First-principles data

Within LAK, tetragonal TiCoAl2 (space group P4/mmm, #123) is found to have a formation energy of -0.41 eV atom⁻¹. Within PBEsol+DMFT, NbAlN2 (space group P3m1) is found to have a highest long-lived on-site d-electron moment in the paramagnetic (PM) phase of 0.143 μB, a maximum equal-time d-shell moment of 1.635 μB and a mass enhancement m*/m of 1.112. tetragonal Cu2ZnCl4 (space group P-42m, #111) was studied in DFT (LDA), where its computed Eg equals 1.41 eV. Within DFT-HSE06, monoclinic AlInGa2Sb3As (space group Cm, #8) is found to have a cell volume per atom of 28.8 Å³ per atom. AgCuSb (space group F-43m) was studied in DFT-r2SCAN, where its cell volume per atom equals 20.4 Å³ per atom. orthorhombic W2TaMo3 (space group Cmm2, #35) was studied in PET-OMAD-S (machine-learned potential) (remark: without LO-TO splitting), where its highest-frequency Γ mode without LO–TO splitting equals 243 cm⁻¹. Within DFT-PBEsol, tetragonal LaScCu2 (space group P4/mmm, #123) is found to have a second-order elastic constant C13 of 60.04 GPa, a second-order elastic constant C33 of 126.5 GPa, a second-order elastic constant C44 of 27.48 GPa, an orientationally averaged unscreened plasma frequency of 4.954 eV, an intraband plasma frequency ωp (E ∥ ab) of 5.270 eV and a Drude plasma energy ħω_p along the c axis of 4.252 eV. Within DFT (LDA), monoclinic Ag2TiS3 (space group Cc, #9) is found to have a reciprocal of the direction-averaged inverse hole effective mass of 1.151 mₑ. orthorhombic BaSeBr (space group Immm, #71) (uniaxial [010] strain of -4.5%, laterally clamped) was studied in DFT-PBEsol, where its elastic strain energy equals 7.843 meV per atom and its σ (uniaxial, tension positive) equals -1.670 GPa. orthorhombic NbRuNiCu (space group Pmmm, #47) was studied in DFT-PBEsol, where its computed Eg equals 0.00 eV. Within DFT-HSE06, La3GaIn2 (space group P4/mmm) is found to have a density of states N(E) averaged over approximately EF ± 0.4 eV of 0.432 states/eV per atom and a maximum phonon frequency at Γ (simulation cell) of 160.4 cm⁻¹. Within PET-MAD-S 1.6 (machine-learned potential), TiTaW2Mo4 (space group R-3m) is found to have a formation energy of -0.15 eV atom⁻¹. tetragonal Ba4CuZn (space group P4/mmm, #123) was studied in PET-OMat-S (machine-learned potential), where its Hill shear modulus equals 8.83 GPa, its polycrystalline Young's modulus (Hill) equals 21.98 GPa, its second-order elastic constant C11 equals 32.78 GPa, its second-order elastic constant C12 equals 7.85 GPa, its second-order elastic constant C13 equals 6.18 GPa and its second-order elastic constant C33 equals 24.88 GPa. C11b Cr2Al (space group I4/mmm) (+1.6% biaxial strain in the (110) plane) was studied in DFT-PBEsol, where its density of states N(E) averaged over approximately EF ± 0.2 eV equals 0.864 states/eV per atom, its Fermi-surface average of vF equals 2.705 10⁵ m/s, its elastic strain energy equals 7.417 meV per atom and its average in-plane normal stress (+ tensile, − compressive) equals 5.902 GPa. Within DFT-PBEsol, orthorhombic NaIn2I3 (space group Immm, #71) is found to have a computed Eg of 1.38 eV. monoclinic ordered Ga0.5Al0.5P (space group P21/m, #11) was studied in GFN1-xTB (tight binding), where its cell volume per atom equals 23.1 Å³ per atom. CaCu4In (space group F-43m) (-1.5% uniaxial strain along [001]) was studied in DFT-r2SCAN, where its cell volume per atom equals 15.4 Å³ per atom. Within HISS, tetragonal LuCo2Ge2 (space group I4/mmm, #139) (under uniaxial strain of +1.5% in the [001] direction) is found to have a computed Eg of 0.00 eV. Tl2SnPbS3 (space group Cm) was studied in DFT-r2SCAN, where its cell volume per atom equals 28.2 Å³ per atom. cubic K6OTe2 (space group Fm-3m, #225) was studied in DFT-HSE06, where its computed Eg equals 2.11 eV. Within PET-MAD-S 1.6+D3(BJ) (machine-learned potential), α-PbO2-type GeO2 (space group Pbcn) (-1.5% biaxial strain in the (001) plane) is found to have an elastic strain energy of 6.351 meV per atom and an average in-plane normal stress (+ tensile, − compressive) of -7.662 GPa. hexagonal Cu2Te (space group P63/mmc, #194) was studied in SG4 (remark: without LO-TO splitting), where its highest-frequency Γ mode without LO–TO splitting equals 220 cm⁻¹. Within DFT-HSE06, hexagonal NaO (space group P-6m2, #187) is found to have a computed Eg of 3.53 eV. tetragonal NaMgAsO4 (space group I-4, #82) (external pressure of 20 GPa) was studied in r2SCAN+D3(BJ)-ATM, where its cell volume per atom equals 11.1 Å³ per atom. Within DFT-PBEsol, orthorhombic ZnTiO3 (space group Cmc21, #36) (remark: without LO-TO splitting) is found to have a highest-frequency Γ mode without LO–TO splitting of 760 cm⁻¹. tetragonal NiPt2Pd (space group P4/mmm, #123) was studied in EAM (force field), where its second-order elastic constant C44 equals 79.80 GPa, its νH equals 0.387, its longitudinal wave speed cL in a polycrystal equals 4.311 km/s, its transverse acoustic velocity vT in polycrystalline form equals 1.853 km/s and its Debye temperature (elastic) equals 260.7 K. trigonal Ti5W4 (space group P-3m1, #164) (at the lattice parameters of V5W4) was studied in DFT-r2SCAN, where its computed Eg equals 0.00 eV. orthorhombic ordered Hf0.5Ti1.5N (space group Imma, #74) was studied in HSE12+SOC, where its computed Eg equals 0.00 eV. Within DFT-HSE06, Nb2ZnC (space group P63/mmc) (remark: without LO-TO splitting) is found to have a highest-frequency Γ mode without LO–TO splitting of 677 cm⁻¹. Within DFT-PBEsol, orthorhombic ZnSiPAs (space group I212121, #24) is found to have a computed smallest valence-to-conduction band gap at the same k-point of 1.094 eV. tetragonal Ru8Ga (space group I4/mmm, #139) was studied in DFT-r2SCAN, where its formation energy equals 0.03 eV atom⁻¹. Within DFT-HSE06, monoclinic Mg5ZnS2Te4 (space group Cm, #8) is found to have a maximum phonon frequency at Γ (simulation cell) of 334.1 cm⁻¹ and an enthalpy of mixing ΔH_mix from the Imm2 end members Zn3STe2 and Mg3STe2 of 17.97 meV per atom.